Calculated properties

HfTiNbSn (P4mm) (-0.8% biaxial strain in the (001) plane) was studied in PET-OMAD-S (machine-learned potential), where its average volume per atom equals 19 Å³ per atom.